Computed values

NbWSnS6 in Cm, monoclinic, 2D slab, thickness of 2 layers by rVV10 → density of states within about 0.2 eV of the Fermi level 0.410 states/eV per atom